Computed values

Calculations on Ca2O8P2Sr (R-3m) with r²SCAN yield a G-modulus of 45.7 GPa, an E of 120 GPa, a Poisson ratio of 0.31, a density ρ of 3.88 g/cm³, a bulk modulus B of 106 GPa and an AU of 0.65.
With r²SCAN, we obtain for Ge2Ti3 (P4/mbm) a resistivity–mean free path product along the worst axis of 25.4 ×10⁻¹⁶ Ω m².